DFT results

compound & case & method & remark & interatomic distance between Ti and the 7th nearest of the arsenic atoms neighboring it or its starting position [Å] & radial force constant for the 7th shortest Ti–As contact (counting As atoms neighbouring Ti or its unrelaxed site) [eV/Å²] \\
\hline
cubic boron monoarsenide & Ti incorporated on the B sublattice (TiB), charge-neutral, 1 unpaired spin, Ti relaxed off-center to an interstitial-like position next to a vacancy & DFT (r2SCAN) & rough, as its electronic state depends on the k-points & 3.97 & 0.4 \\